DFT results

When the calcium magnesium selenide CaMg5Se6 [C2/m] ((100) biaxial strain, ε = +1.6%) is calculated with DFT-HSE06, the longest distance from Se to its first shell of neighbours is 2.907 Å and the strain normal to the (100) plane is -0.956 %.
When the vanadium sulfide VS2 [R-3m] is calculated with OFR2, the theoretical band gap is 0.00 eV.
We ran DFT-PBEsol on CaYCu4 intermetallic [F-43m] and found that its volume is 16.5 Å³/atom.
When CrCo8 [I4/mmm] (+2.4% uniaxial strain along [100]) is calculated with DFT-PBEsol (remark: doubtful), the volume is 10.6 Å³/atom.
We ran r2SCAN+D3(BJ) on BeSeTeZn [Pmm2] ((010) biaxial strain, ε = -2%) and found that its volume is 21.5 Å³/atom.
We ran SG4 on the barium lanthanum palladium phosphide BaLaPd2P2 [P-3m1] ((0001) biaxial strain, ε = -1.2%) and found that its volume is 21.5 Å³/atom.
We ran MACE-MPA-0 (machine-learned potential) on the lanthanum chromium hydride LaCrH6 [R-3m] (remark: not the ground state) and found that its bulk modulus is 55 GPa.
When TaWCo3Cu intermetallic [R3m] is calculated with DFT-HSE06, the density of states within about 0.2 eV of the Fermi level is 0.577 states/eV per atom, the spin polarisation near the Fermi level is -19.94 % and the largest spin moment on one atom is 2.170 μB.
We ran DFT-PBEsol on Ti3Rh4Ni [P4/mmm] and found that its formation energy is -0.64 eV/atom.
We ran DFT (LDA) on AlAsInP [Pmm2] and found that its volume is 23.7 Å³/atom.
When Cu2Hf2In2SSe5 [Pm] is calculated with DFT-PBEsol, the volume is 22.8 Å³/atom.
When RuAl2 [Pnma] is calculated with DFT-HSE06, the formation energy is -0.77 eV/atom.
We ran WC on the barium lanthanum manganese sulfide BaLaMn2S5 [P4/mmm] (P = 8 GPa) and found that its net magnetic moment is 0.72 μB/atom.
We ran DFT-r2SCAN on the hafnium titanium nickel silicide HfTiNi4Si4 [Cmmm] and found that its density of states within about 0.2 eV of the Fermi level is 0.660 states/eV per atom.
We ran DFT-r2SCAN on C4Ge5Si7 [Pm] (uniaxially strained by +1% along [001]) and found that its density of states within about 0.4 eV of the Fermi level is 0.066 states/eV per atom, its energy relative to the unstrained cell is 0.999 meV/atom and its uniaxial stress, positive in tension is 1.927 GPa.
We ran DFT-r2SCAN on the yttrium gallium germanide Y4Ga5Ge [C2/m] (same cell size and shape as Y4Si5Ge) and found that its mean distance to the nearest neighbour is 2.730 Å and its mean distance from the Ga site to its first shell of neighbours is 2.837 Å.